- interstitial O at the C54-TiSi2(001)/Ti-terminated TiN(111) coincidence interface, 1.38 nm² per solute atom, 7:19 coincidence of surface unit cells, 4.2° in-plane rotation, strain in TiN of -3.1% and -3.6%, a-axis shortest and c-axis longest: DFT-r2SCAN (remark: not checked against measurements; an idealized interface, with no sites tried inside the TiN; may not be fully relaxed; the host has moments that may be an artifact; the interface was relaxed in a higher electronic state; the conductor would break within itself first) free surface segregation energy, bulk TiSi2 interstitial site → TiSi2 fracture surface (negative when surface-bound) -3.00 eV
- the gas-phase dissociation Cr(OH)2⁺ → Cr(OH)⁺ + OH: ωB97M-V//ωB97X-D3(BJ) (remark: not checked against measurements) 0 K dissociation energy 3.49 eV
- RhAl (Pm-3m), H trapped at a vacancy of Al: RPBE on rescaled r2SCAN geometries (remark: not checked against measurements) log10 of the vacancy-to-host-atom ratio at which half of the hydrogen is trapped at 100 °C -12.5, log10 of the vacancy-to-host-atom ratio at which half of the hydrogen is trapped at 400 °C -7.3, log10 of the vacancy-to-host-atom ratio at which half of the hydrogen is trapped at 800 °C -4.9
- cubic Mo (Im-3m, no. 229), unsupported (100) film with a thickness of 0.47 nm, made, 3 monolayers, 300 K, transport along [011]: DFT-r2SCAN (remark: not checked against measurements; magnetic here, unlike the bulk, perhaps spuriously) width-normalized ballistic conductance at ΔEF = -0.2 eV 8.96 G₀/nm, width-normalized ballistic conductance at ΔEF = -0.1 eV 8.26 G₀/nm, width-normalized ballistic conductance at ΔEF = +0.1 eV 7.74 G₀/nm, width-normalized ballistic conductance at ΔEF = +0.2 eV 7.71 G₀/nm
- GaN (gallium nitride), Mn–H complex (Mn_{Ga}–H_{i}), charge 0, C3v symmetry, local vibrational mode: the 3rd highest of 3, mostly of atoms other than the defect's H, in a phonon gap: DFT-r2SCAN (remark: its lab check passed, but had no case like this) H→D isotope shift of the defect's harmonic vibrational frequency -10.0 cm-1, ratio of harmonic wavenumbers before and after replacing the H atom in the defect with deuterium 1.021, harmonic wavenumber shift Δν for ¹⁵N-for-¹⁴N substitution at one nitrogen atom 1.02 Å from the defect's hydrogen -11.8 cm-1
- a-In-Zn-O (cation ratio In:Zn = 1:2), O atom (bonded to 2 In and 2 Zn; 3.60 Å from the defect) at an O vacancy (charge 0; the missing O was bonded to 2 In and 2 Zn; nearest metals Zn at 1.7 Å, In at 1.8 Å, In at 2.1 Å, Zn at 2.9 Å and Zn at 3.5 Å): DFT-r2SCAN (remark: not checked against measurements; a learned potential made the glass; it may ionize in a larger cell; with the core hole its sign may differ) initial-state oxygen 1s core-electron binding energy minus its mean value in the film without defects 0.11 eV, defect-induced initial-state shift in the O 1s binding energy of the same atom -0.04 eV
- free-standing rhombohedral (R3) HfO2(111) slab with 5 cation layers, Miller indices based on a 5.1 × 5.1 × 5.1 Å unit cell, unpassivated, surfaces named according to the polarization before relaxation: r2SCAN+rVV10 (remark: not checked against measurements; the film left that phase as it relaxed, and what it became depends on the search) surface excess energy per unit area relative to the parent crystal, averaged over both sides 1.257 J/m^2, E_rel (reference: bulk monoclinic P21/c) 534.8 meV per cation, vacuum level on the side the polarization points toward minus that on the opposite side -2.26 eV
- surface reaction SiH3F_ads → SiH2F_ads + H_ads on C54-type TiSi2(131) terminated by both Si and Ti atoms (axis convention a < b < c): harmonic transition-state theory on r2SCAN+rVV10//rev-vdW-DF2 (remark: the same calculation in rev-vdW-DF2 missed its lab check on barriers) log10(k1/s⁻¹), forward step, T = 200 °C 12.5, log10(k1/s⁻¹), forward step, T = 300 °C 12.6, log10(k1/s⁻¹), forward step, T = 400 °C 12.7, log10 of the reverse rate constant in s⁻¹ at 300 °C, per site at unit coverages 7.3, reactive sticking coefficient at 300 °C (log10) 0.0
- Si–O bond cleavage in SiF3-OSi(OH)3 (a cluster model of SiO2) by H3PO4 together with H3O⁺ in aqueous solution, microsolvated by 3 additional H2O, c(preassociated etchant) = 1 mol/L, associative path: ωB97M-V/SMD//B3LYP-D4 (remark: this method missed its lab check) relative Gibbs energy of the pre-reactive complex (25 °C, separated reactants as zero) 21.6 kJ mol⁻¹, Gibbs free energy at 25 °C of adduct intermediate Int1 referenced to the infinitely separated reactants 18.2 kJ mol⁻¹, Gibbs free energy of the second intermediate (adduct) relative to the separated reactants at 25 °C 39.8 kJ mol⁻¹, Gibbs free energy of the third intermediate (adduct) relative to the separated reactants at 25 °C 40.7 kJ mol⁻¹, G(TS4) − G(separated reactants) for Si-O cleavage at 25 °C 50.4 kJ mol⁻¹, Gibbs free energy of the product complex relative to the separated reactants at 25 °C 24.1 kJ mol⁻¹
- hydroxylated α-Al2O3(0001) slab bearing 15.3 bridging OH per square nanometer of surface, band of the bend of OH bonded to two Al (the lower in wavenumber of 2 such; 2 modes per cell) at the reacting site before the step O-H* + Hf(OMe)4 → O-Hf(OMe)3* + MeOH, in-plane cell area of 1.4 nm²: r2SCAN+rVV10 (remark: such values missed their lab check in r2SCAN+rVV10; less sure, as it couples to atoms that were held) harmonic vibrational frequency of the band's lowest mode 779 cm-1, ω_harm (highest mode of the band) 796 cm-1
- amorphous phase of In-Ga-Zn-O with 3:1:2 cation stoichiometry, O atom (bonded to 2 In and 1 Ga at 1.86 to 2.07 Å), quenched, defect-free, sample ID 5: DFT-r2SCAN (remark: such values missed their lab check; a learned potential made the glass) electric quadrupole coupling constant C_Q of the O-17 nucleus 4.62 MHz, η (EFG) 0.27
- amorphous phase of In-Ga-Zn-O with 2:1:1 cation stoichiometry, O atom (bonded to 3 In; 2.89 Å from the defect) at interstitial H (charge -1; as a hydroxyl; nearest metals Zn at 2.4 Å, Ga at 2.9 Å, In at 2.9 Å, In at 2.9 Å and In at 3.0 Å): LAK on r2SCAN geometries (remark: such values missed their lab check; a learned potential made the glass; it may ionize in a larger cell; metals trap two of the electrons, and in HSE06 such forms are almost never as stable as charge +1) electric quadrupole coupling constant C_Q of the O-17 nucleus 5.93 MHz
- cubic GaP (gallium phosphide) (F-43m, no. 216), Li interstitial at the (111) intrinsic stacking fault, charge state +1, relative to its most stable bulk site on the lower-energy side of the polar fault: HSE06 on r2SCAN geometries (VASP) (remark: not checked against measurements; uncertain by about 0.005 eV from the potential step across the fault) E_site (1.6 Å from the fault midplane toward the cation face, neighbors: 3 P + 3 Ga) 0.009 eV, site energy at 4.3 Å from the fault center toward the anion face, next to 4 P -0.005 eV
- the third transition state in the aqueous cleavage of the Ge-N bond of Ge(OH)3-NHGeH3 (a cluster model of germanium oxynitride) by HF2⁻, 3 further explicit waters, etchant at 1 mol/L, associative path; at this point: Ge-N breaks: B3LYP-D4/C-PCM Ge-N bond distance (bond to the leaving group) 2.866 Å, imaginary frequency magnitude 141 cm-1
- Si(111) with one F on each top Si atom, etch step F(g) → F (on the site's own Si), with none of the surface's bonds parted (the first reaction of F• near the Si-Si back bond of (*Si)3SiF), surface area of 1.15 nm² per cell: r2SCAN+rVV10 (remark: its electronic state is in doubt) product-state length of the new Si-F bond 1.62 Å
- gas-phase DI channel e⁻ + NiHCl → 2e⁻ + NiCl⁺ + H: ωB97M-V//ωB97X-D3(BJ) (remark: not checked against measurements) reaction threshold energy from thermochemistry at 0 K 11.56 eV
- an isolated pair of neutral Re and Pt atoms, lowest electronic state found, relative to the separate atoms: scalar-relativistic ωB97M-V (remark: not checked against measurements) interatomic potential at 1 Å 304.7 eV
- gas-phase dissociation ZrCl3(OEt)⁻ → ZrCl3⁻ + OEt: ωB97M-V//ωB97X-D3(BJ) (remark: not checked against measurements; a ground state's spin is unsure; a structure keeps a stray imaginary mode) 0 K dissociation energy 4.55 eV
- a-In-Ga-O (cation ratio In:Ga = 1:1), O atom (of a hydroxyl; neighbours In at 2.17 Å (which has 6 O), In at 2.29 Å (7 O), In at 2.31 Å (5 O); H at 0.979 Å; 0.98 Å from the defect) at interstitial H (charge -1; as a hydroxyl; nearest metals In at 2.4 Å, Ga at 2.5 Å, In at 2.5 Å, In at 2.7 Å and Ga at 3.0 Å): DFT-r2SCAN (remark: not checked against measurements; a learned potential made the glass; metals trap two of the electrons, and in HSE06 such forms are almost never as stable as charge +1; includes a lasting rearrangement of the glass; without the cell's charged background, about 0.2 eV higher per unit of positive charge; with the core hole its sign may differ) initial-state oxygen 1s core-electron binding energy minus its mean value in the film without defects -0.11 eV, defect-induced initial-state shift in the O 1s binding energy of the same atom 0.14 eV
- F⁻ attack on a B(OH)2-NHSiH3 cluster representing SiBN with B–N bond rupture in aqueous medium, 1 M etchant, 3 more waters treated explicitly, associative channel: ωB97M-V/SMD//B3LYP-D4 (remark: this method missed its lab check) Gibbs free energy barrier at 25 °C (largest rise from the reactants or any preceding minimum) 72.5 kJ mol⁻¹, log10 k (Eyring, per bond, k in s⁻¹, 25 °C, 1 M etchant) 0.1, log k2 (Eyring, per bond, k2 in M⁻¹ s⁻¹, 25 °C, infinite dilution) 0.1
- ZB Al0.75Sc0.25N containing 16.7% yttrium (cation basis), σ = 0, single SQS configuration, Al28Sc12Y8N48: DFT-r2SCAN (remark: not checked against measurements) cell length a 4.639 Å
- clean tungsten (110) surface, reaction C4H9* + H2O → C4H10 + OH* at a full inhibitor layer of butanethiol (bound by BuSH → C4H9* + S* + ½ H2; 2.7 per nm²), A = 1.48 nm² per cell: r2SCAN+rVV10 (remark: this method missed its lab check on layers' densities and losses) energy of the transition state with respect to the separated reactants 0.38 eV, E(adsorbed products) − E(separated reactants) -1.06 eV, reaction energy between isolated reactants and isolated products -0.53 eV, net reaction energy with reactants and products at infinite separation and the surface annealed -0.77 eV, desorption energy of the gaseous by-product 0.53 eV
- rock salt-type Ga0.75Sc0.25N:Y (12.5% of cations), σ = 0, single SQS configuration, Ga30Sc12Y6N48: DFT-r2SCAN (remark: not checked against measurements) cell length a 4.433 Å
- Be,O-codoped wurtzite GaN with 2.08% of the cation sites occupied by Be and 2.08% of the anion sites by O, σ = 0, single SQS configuration, Ga47BeN47O: DFT-PBEsol (remark: not checked against measurements) thickness-extensional coupling factor squared, k_t² 1.6 %